First-principles data

We ran GGA-PBEsol on the band of the bend of OH bonded to Si (mixed with the Si-O stretch of OH bonded to Si; motion of the slab's own bonds; the lower in wavenumber of 2 such; 4 modes per cell) at the reacting site before the step O-MoOCl3* + H2O → O-MoOCl2(OH)* + HCl (earlier: MoOCl4 binds at O-H and loses Cl as HCl) on α-cristobalite SiO2(101) with 4.9 single silanols per nm² (1.6 nm² cell) (remark: not checked against measurements; rough, from few k-points) and found that its IR intensity per cell summed over both in-plane directions is 490 km/mol.